DFT results

At the r2SCAN+rVV10 level, a surface Ti atom (bonded to 3 O and 3 N, and to C of the adsorbate; 0.9 Å below the adsorbate-free surface's top heavy atom) beside intact adsorbed CF2 on TiN(111) covered by 2/3 ML O + 1/3 ML OH, both on the N sites that continue the bulk lattice (adsorbed at an areal density of 1.08/nm²) (remark: an idealized termination; at best metastable, as a reacted form is lower) shows a d_min(Ti–O) of 1.98 Å, a longest Ti–O bond of 2.18 Å, a d_min(Ti–N) of 2.12 Å, a longest Ti–N bond of 2.19 Å and a d(Ti–C_ads) of 2.12 Å.
At the r2SCAN + one-dimensional multiphonon theory with HSE06 coupling level, Ti_Hf-N_i in m-HfO2 (total magnetization (μB): 0 for q = +1, 1 for q = 0, metastable minimum for q = 0) (remark: one charge is never the lowest (negative U); from an extrapolated curve; other routes probably dominate; such values missed their lab check badly, and real capture can be far faster) shows an electron capture cross section by direct multiphonon emission at 300 K for the defect in charge state +1 of 8.8e-16 cm².
According to RPBE on rescaled r2SCAN geometries, the F-H pair (F off-centre on a vacant Mo site and interstitial H) in Mo [Im-3m] (108-site supercell, 2.37 Å apart, sharing no host neighbours, F beside 5 Mo, H beside 3 Mo) (remark: not checked against measurements; may include binding to the vacancy beside F; the interaction reaches far, so further shells and periodic images may matter) has a binding energy Eb (positive values indicate an attractive interaction) of 0.904 eV.
According to harmonic transition-state theory on RPBE//rev-vdW-DF2, loss of a C atom from CHCCHCC* to the Ir(100) surface, leaving CHCCHC* + C* has a log10 of the rate constant of the forward reaction in s⁻¹ at 200 °C of 0.6, a log10 of the rate constant of the forward reaction in s⁻¹ at 300 °C of 2.8, a log10 of the rate constant of the forward reaction in s⁻¹ at 400 °C of 4.4 and a log10 of the reverse rate coefficient in s⁻¹ per surface site at 300 °C, for unit coverages of the reacting species of -3.2.
According to DD-PBE0 on HSE06 geometries, N on O's site next to Sr on Zr's site in monoclinic ZrO2 [P21/c] (charge +2, spin 1/2, on the O site with 3 Zr at a mean 2.09 Å, about C1 symmetry, nucleus: O with 1 N at 1.34 Å and 3 Zr at 2.29 to 2.61 Å, 1.34 Å from the atom with the most spin) has an isotropic hyperfine interaction with the oxygen-17 nucleus of -20.7 MHz, a ¹⁷O anisotropic HFCC A_aniso (A∥ = A_iso + 2A_aniso) of -33.2 MHz, an electric quadrupole interaction constant eQV_zz/h of O-17 of -11.3 MHz and a spin-up minus spin-down electron count in the atom's Voronoi cell of 0.177 electrons.
At the r2SCAN+rVV10 level, a single Sb adatom on Al(111) shows an adatom–Al bond length (shortest) at the lowest-barrier diffusion transition state of 2.64 Å, a height h at the TS of the most favorable hop, above the top atom of the clean surface of 2.06 Å and an abs(ms) of the adatom from Hirshfeld partitioning, saddle point of the lowest-barrier hop of 0.00 Bohr magnetons.
According to DD-PBE0 on HSE06 geometries, Al_Zr-W_Hf in ordered Hf0.5Zr0.5O2 [#7] (polar orthorhombic phase, Hf and Zr in alternate (001) planes, charge -2, spin 3/2, about C1 symmetry, nucleus: Zr with 7 O at 2.05 to 2.24 Å, 3.42 Å from the atom with the most spin) (remark: not checked against measurements) has a CQ(⁹¹Zr) of 17.1 MHz.
According to RPBE//rev-vdW-DF2, Co(CH2CHCH2)(CO)3* → Co(CH2CHCH)(CO)3* + H* on the Si-terminated CoSi2(111) surface with 5.4 CH3/nm² preadsorbed (lateral cell area: 1.49 nm²) (remark: the surface itself rearranges; it binds differently on the clean surface) has a change in transition-state energy from the clean surface, with both energies relative to the gas of 0.79 eV.
At the PBEsol on rescaled r2SCAN geometries level, the Mn_Al–O_Ni pair with O off-center in NiAl [#221] (CsCl structure, 108-atom host supercell) (remark: not checked against measurements; may include binding to the vacancy beside O; only an order of magnitude, with no vibrational entropy) shows a log10 of the equilibrium association constant K = [XY]/([X][Y]) in dilute solution at 100 °C (pair and free-solute concentrations per host atom) of 2.1 and a log10 of the equilibrium association constant K = [XY]/([X][Y]) in dilute solution at 400 °C (pair and free-solute concentrations per host atom) of 1.7.
According to harmonic transition-state theory on RPBE//rev-vdW-DF2, dissociation of adsorbed SiH3Cl into SiH3* and Cl* on the Co/Si-terminated (100) surface of CoSi at an EtCp precoverage of 1.9 nm⁻² (lateral cell area: 1.56 nm²) (remark: it may split as it lands) has a log10 of the rate constant of the forward reaction in s⁻¹ at 200 °C of 7.1, a log10 of the rate constant of the forward reaction in s⁻¹ at 300 °C of 8.1 and a log10 of the rate constant of the forward reaction in s⁻¹ at 400 °C of 8.9.
According to r²SCAN, an O atom (bonded to 3 Ga; 3.40 Å from the defect) at an O vacancy (charge +2; the missing O was bonded to 3 Ga; nearest metals Ga at 1.8 Å, Ga at 2.2 Å, Ga at 2.5 Å, Zn at 2.9 Å and Zn at 3.8 Å) in a-GaZnO (Ga:Zn = 1:1) (remark: such values missed their lab check; a learned potential made the glass; includes a lasting rearrangement of the glass) has a NQCC C_Q for ¹⁷O of 5.42 MHz and an electric-field-gradient (EFG) asymmetry η of 0.21.
According to r2SCAN+rVV10, a 4-atom niobium cluster on the bare (110) surface of rutile TiO2 (lowest-energy structure lying parallel to the surface) (remark: depends on the slab's thickness) has a smallest Nb-Nb separation within the cluster of 2.71 Å, a minimum distance to surface O atoms of 2.03 Å, a Q_Bader of the cluster of 3.44 e, a μ_spin(cluster), Hirshfeld of 2.0 Bohr magnetons and a cluster–support adhesion energy, E_adh (gas-phase cluster fixed in the adsorbed geometry as reference, positive for binding) of 14.44 eV.
According to DFT-LDA, an antiparallel bilayer of GaSe-type InS on SnSe2 sliding from AbC AccA to AbC BaaB stacking (stacking notation starts at the bottom, capitals mark anions, common in-plane lattice imposed on the layers) (remark: not checked against measurements) has an in-plane lattice parameter a of 3.788 Å, a change in the electrostatic potential step (top vacuum minus bottom vacuum) of -68.7 mV, a magnitude of ΔP_2D/2 on switching (out-of-plane dipole per unit area) of 0.304 pC/m, a sliding barrier out of AbC AccA stacking of 20.97 meV per unit cell, a sliding barrier per area out of AbC AccA stacking of 1.688 meV/Å² and an interlayer sliding barrier for sliding away from AbC BaaB stacking of 14.77 meV per unit cell.
At the HSE06 on r2SCAN geometries level, an O atom (bonded to 2 In and 2 Ga; 2.92 Å from the defect) at interstitial H (charge +1; as a hydroxyl; nearest metals Ga at 2.4 Å, Ga at 2.4 Å, Ga at 2.4 Å, In at 2.8 Å and In at 2.9 Å) in a-InGaO (In:Ga = 2:1) (remark: such values missed their lab check; a learned potential made the glass) shows a NQCC C_Q for ¹⁷O of 1.71 MHz.
At the r2SCAN+rVV10 level, the reaction O-SiH2(NHtBu)* + N2O → O-SiH(NHtBu)(OH)* + N2 (oxidant's insertion; following O-H* + SiH2(NHtBu)2 → O-SiH2(NHtBu)* + tBuNH2; the grafted Si is bonded to one O of the surface) on α-cristobalite SiO2(101) with 4.9 single silanols per nm² (1.63 nm² cell) (remark: not checked against measurements) shows an adsorption energy prior to reaction (negative values indicate binding) of -0.32 eV, an energy of reaction ΔEr (reactants and products both separated) of -4.23 eV, an energy of the adsorbed products relative to the separated reactants, prior to desorption of -4.39 eV and a gaseous product desorption energy of 0.16 eV.
According to RPBE//r2SCAN+rVV10, the ligand transfer Cl* + Hdmae → dmae* + HCl (dmae = 2-dimethylaminoethoxide), which hands dmae to a top Mg atom (originally bonded to 5 Cl) on (10-14)-oriented MgCl2 surface (A = 1.56 nm² per surface cell) (remark: not checked against measurements) has a pre-reaction adsorption energy, negative for a bound state of -0.34 eV, a ΔE_rxn (separated reactants → adsorbed products, before desorption) of 0.23 eV and a ΔEr between separated reactants and separated products, surface in its lowest-lying structure found of 0.00 eV.